DFT results

[GGA-PBEsol] TiH2, (111) film, about 8 Å thick: electronic density of states near the Fermi level (within about 0.2 eV) = 0.761 states/eV per atom